Simulation summary

amorphous InGaZnO4, In atom (neighbours O at 2.08, 2.12, 2.14 and 2.20 Å; nearest metal Ga at 3.01 Å; 5.13 Å from the defect) with the most spin in its sphere at an O vacancy holding one H (charge 0; as H on metal; the missing O was bonded to 2 Ga and 2 Zn; nearest metals Zn at 1.7 Å, Zn at 2.0 Å, Ga at 2.2 Å, Ga at 2.4 Å and Zn at 3.4 Å) / LAK on r2SCAN geometries (remark: a learned potential made the glass; this form is never the stable one in HSE06) / net s spin on the atom (in its PAW sphere) 0.045 electrons / net p spin on the atom (in its PAW sphere) 0.072 electrons / net d spin on the atom (in its PAW sphere) 0.015 electrons